* AbA BcB-stacked Janus bilayer WSSe (S-W-Se/Se-W-S), under a vertical pressure of 4 GPa, sites lettered from the bottom, anions in capitals: rev-vdW-DF2 with spin-orbit coupling (remark: not checked against measurements) energy separation of the two uppermost valence bands at the K point 112 meV, electrostatic potential offset Δφ of the upper layer relative to the lower (averaged over atomic positions) -74.7 mV